Relaxed structures from a DFT study of the reaction TiF4* → TiF3* + F* on Al-terminated Al3Ti(110) precovered with 5.7 C2H5 per nm²

They can include metastable forms and reference structures, such as a clean host or a free molecule. Learned potentials proposed many of the starting structures, and made any amorphous part.

A slab (Al66C16H40Ti18), relaxed in rev-vdW-DF2 with the first 48 atoms held:
140
Lattice="10.842 0 0 -2.7105 12.9145 0 0 0 25" pbc="T T F"
Al 1.355 2.152 6
Al 4.066 2.152 6
Al 6.776 2.152 6
Al 9.487 2.152 6
Al -1.355 6.457 6
Al 1.355 6.457 6
Al 4.066 6.457 6
Al 6.776 6.457 6
Al -1.355 10.762 6
Al 1.355 10.762 6
Al 4.066 10.762 6
Al 6.776 10.762 6
Al 0 0 7.355
Ti 2.711 0 7.355
Al 5.421 0 7.355
Ti 8.132 0 7.355
Ti 0 4.305 7.355
Al 2.71 4.305 7.355
Ti 5.421 4.305 7.355
Al 8.132 4.305 7.355
Al 0 8.61 7.355
Ti 2.711 8.61 7.355
Al 5.421 8.61 7.355
Ti 8.131 8.61 7.355
Al 1.355 2.152 8.71
Al 4.066 2.152 8.71
Al 6.776 2.152 8.71
Al 9.487 2.152 8.71
Al -1.355 6.457 8.71
Al 1.355 6.457 8.71
Al 4.066 6.457 8.71
Al 6.776 6.457 8.71
Al -1.355 10.762 8.71
Al 1.355 10.762 8.71
Al 4.066 10.762 8.71
Al 6.776 10.762 8.71
Ti 0 0 10.066
Al 2.711 0 10.066
Ti 5.421 0 10.066
Al 8.132 0 10.066
Al 0 4.305 10.066
Ti 2.71 4.305 10.066
Al 5.421 4.305 10.066
Ti 8.132 4.305 10.066
Ti 0 8.61 10.066
Al 2.711 8.61 10.066
Ti 5.421 8.61 10.066
Al 8.131 8.61 10.066
Al 6.774 2.149 11.261
Al 1.36 6.446 11.339
Al 4.064 6.453 11.328
Al 1.355 10.762 11.273
Al 1.359 2.138 11.432
Al 4.087 2.14 11.446
Al 6.777 10.77 11.44
Al 9.467 2.153 11.468
Al -1.345 6.465 11.456
Al 6.767 6.469 11.454
Al -1.337 10.783 11.452
Al 4.045 10.768 11.455
Ti 0.015 4.293 12.747
Ti 5.428 4.325 12.699
Ti 2.707 8.567 12.72
Ti 5.404 12.904 12.719
Ti 2.742 0.007 12.765
Ti 8.142 8.627 12.775
Al -0.003 0.018 12.935
Al 5.429 0.002 12.949
Al 2.725 4.18 12.96
Al 8.156 4.429 13.004
Al -0.016 8.547 12.962
Al 5.435 8.672 13.041
Al 6.802 2.197 13.796
Al 1.403 10.682 13.818
Al 1.39 6.396 13.947
Al 4.04 6.442 13.926
Al -1.325 10.707 14.192
Al 1.361 2.138 14.276
Al 4.13 2.139 14.255
Al 9.467 2.195 14.257
Al -1.304 6.489 14.33
Al 6.74 6.493 14.299
Al 4.043 10.797 14.264
Al 6.786 10.808 14.286
H 0.092 12.422 15.603
C -0.699 11.693 15.884
H 7.957 0.951 15.994
C 8.863 1.574 16.119
H 5.602 3.174 16.145
C 4.715 2.517 16.181
C 3.4 10.941 16.196
H 2.389 11.392 16.174
H -1.558 12.328 16.151
C 1.397 2.256 16.314
H 4.353 5.439 16.275
C 6.463 6.048 16.273
C -1.035 6.624 16.345
C 6.846 10.856 16.324
H 9.64 0.855 16.43
H 0.43 4.207 16.439
H 6.857 5.02 16.357
H 0.567 8.11 16.407
H 2.19 4.296 16.464
H 1.155 6.44 16.525
H 2.844 8.838 16.461
H 3.916 3.15 16.599
H 8.116 9.098 16.568
H 7.602 11.595 16.628
H 5.838 0.724 16.73
H 0.541 1.683 16.7
H 2.292 1.743 16.696
H 9.031 7.304 16.722
H 6.394 8.746 16.651
H 5.891 11.242 16.703
H 4.021 11.7 16.702
C 1.331 3.698 16.813
H 9.576 5.63 16.766
C 5.041 6.108 16.828
C 0.33 7.117 16.82
H 4.619 7.124 16.784
H 7.854 3.353 16.912
H 7.126 6.677 16.883
C 7.153 9.49 16.931
H 0.609 10.213 16.857
C 3.373 9.642 16.999
C 4.995 1.327 17.097
C -0.239 10.873 17.093
H 4.13 0.65 17.179
C 8.625 2.623 17.206
H 4.391 9.281 17.201
H 9.537 3.194 17.432
H -1.046 10.231 17.475
H 1.317 3.762 17.916
H 4.989 5.785 17.884
H 0.387 7.201 17.921
H 0.085 11.528 17.922
H 7.198 9.518 18.036
H 2.874 9.771 17.976
H 5.252 1.655 18.12
H 8.284 2.158 18.147
